With DFT (PBEsol), we obtain for TlMnF3 (space group Pm-3m) (+2% uniaxial strain along [001]) a magnetic moment of 0.00 μB per atom.